First-principles data

Formula	System	Theory	Remark	Minimum segregation energy over all sites, relative to a substitutional site in bulk Cu (negative if bound) [eV]
F-doped Σ11 (332)[1-10] symmetric tilt grain boundary in fcc Cu	one segregated atom for every 1.20 nm² of boundary	DFT (r2SCAN)	this method missed its lab check	-0.84